DFT results

A neutral Ru vacancy (site 3 of 7) in Ti3Ta2Nb2Ru7 in Pm (28-atom cell) was studied in GGA-PBEsol, where its N(E) within ~0.4 eV of EF equals 0.679 states/eV per atom.
Mo-site Ge (Ge_{Mo}) in Cr3Si-type Mo3Sn (substituted fraction x = 1/24) was studied in LDA, where its N(E) within ~0.4 eV of EF equals 0.604 states/eV per atom.
A neutral Ir vacancy (site 3 of 4) in V2Ir9Cu in P4/mmm (48-atom cell) was studied in r²SCAN, where its N(E) within ~0.4 eV of EF equals 0.775 states/eV per atom.
Within LDA, I-site Te (Te_{I}) in Ag1 Cu2 I4 in No. 82 (substituted fraction x = 1/20) is found to have a N(E) within ~0.4 eV of EF of 0.741 states/eV per atom.
Mo-site Mg (Mg_{Mo}) in C1 Mo2 in No. 162 (substituted fraction x = 1/18) was studied in r²SCAN, where its N(E) within ~0.4 eV of EF equals 0.550 states/eV per atom.
Al-site Mg (Mg_{Al}) in D03 Fe3Al (substituted fraction x = 1/8) was studied in r²SCAN, where its N(E) within ~0.4 eV of EF equals 0.747 states/eV per atom, its spin polarization ratio near the Fermi energy equals -54.91 %, its net spin magnetic moment per cell equals 60.01 Bohr magnetons and its maximum local spin moment equals 2.675 Bohr magnetons.
Within GGA-PBEsol, the neutral Ir vacancy (V_{Ir}) (site 2 of 3) in Ir3 Ru3 W2 in No. 6 (cell size N_atoms = 32) is found to have a N(E) within ~0.4 eV of EF of 0.646 states/eV per atom.
The neutral Pd vacancy (V_{Pd}) (12-fold site) in As2 Mg1 Pd7 Sb2 in No. 12 (cell size N_atoms = 48) was studied in r²SCAN, where its N(E) within ~0.4 eV of EF equals 0.430 states/eV per atom.
The neutral Ta vacancy (V_{Ta}) in Al5 Co1 Ta1 in No. 123 (cell size N_atoms = 28) was studied in GGA-PBEsol, where its N(E) within ~0.4 eV of EF equals 0.402 states/eV per atom.
Within r²SCAN, the neutral Al vacancy (V_{Al}) (next to 6 Al and 6 Ti) in Al2 N2 Ta1 Ti3 in No. 156 (cell size N_atoms = 32) is found to have a N(E) within ~0.4 eV of EF of 0.509 states/eV per atom.
Within HISS, Pt-site Zn (Zn_{Pt}) in Al4 Pt3 Rh1 in No. 146 (substituted fraction x = 1/12) is found to have a N(E) within ~0.4 eV of EF of 0.280 states/eV per atom.
Within HSE, a neutral N vacancy (site 2 of 4) in Hf3Zr5N8 in P-1 (32-atom cell) is found to have a N(E) within ~0.4 eV of EF of 0.275 states/eV per atom.
Within LDA, the neutral Ni vacancy (V_{Ni}) (11-fold site) in Ni5 Si1 Ti1 in No. 123 (cell size N_atoms = 28) is found to have a N(E) within ~0.4 eV of EF of 0.388 states/eV per atom.
Ti-site Cr (Cr_{Ti}) (site 4 of 5) in ordered Hf0.25Zr0.125Ti0.625N in No. 160 (20% Cr doping) was studied in N12, where its N(E) within ~0.4 eV of EF equals 0.382 states/eV per atom, its spin polarization ratio near the Fermi energy equals -6.27 %, its net spin magnetic moment per cell equals 1.761 Bohr magnetons and its maximum local spin moment equals 1.922 Bohr magnetons.
Bi1 Pd1 Se1 in No. 198 was studied in HSE, where its N(E) within ~0.4 eV of EF equals 0.335 states/eV per atom.
Within HSE, Al6 Sr5 in No. 187 is found to have a N(E) within ~0.4 eV of EF of 0.489 states/eV per atom.